{"compound": "antiparallel CdI2-type CaCl2 bilayer along the AbC AcB → AbC BaC sliding path", "system": "site letters run upward through the stack, cations lowercase and anions uppercase", "method": "rev-vdW-DF2", "remark": "not checked against measurements; this method probably binds layers somewhat too strongly", "interlayer adhesion energy [meV/Å²]": 9.95, "activation energy for interlayer sliding [meV per unit cell]": 15.52, "area-normalised energy barrier to interlayer sliding [meV/Å²]": 1.079}
{"compound": "single-layer InSe stacked on polar single-layer Ga2Te3 with the α-In2Se3 structure", "system": "1×1 InSe on the octahedral side of a 1×1 polar layer, the latter strained to match with its dipole pointing away from the interface", "method": "rev-vdW-DF2", "remark": "not checked against measurements; rough, as the gap is nearly or fully closed; sensitive to the choice of valence shells", "interlayer adhesion energy [meV/Å²]": 17.52, "interlayer spacing d (between the facing atomic planes) [Å]": 3.110}
{"compound": "GaS multilayer (N = 4) with stacking sequence (AbbA)(BaaB)(AbbA)(BaaB)", "system": "site letters run upward through the stack, cations lowercase and anions uppercase", "method": "rev-vdW-DF2", "remark": "not checked against measurements; this method probably binds layers somewhat too strongly", "binding energy per interface between layers [meV/Å²]": 15.78}
{"compound": "bilayer of α-In2Se3-type In2Te3, top layer fourfold side down and bottom layer fourfold side up, sliding from AcBbA BcCaB to AcBbA CaAbC stacking", "system": "site letters run upward through the stack, cations lowercase and anions uppercase", "method": "optB86b-vdW", "remark": "not checked against measurements; a layer's own planes slip at some shifts, so it may keep its form only by symmetry; sensitive to the choice of valence shells", "interlayer adhesion energy [meV/Å²]": 18.59, "maximum interlayer shear stress [MPa]": 319}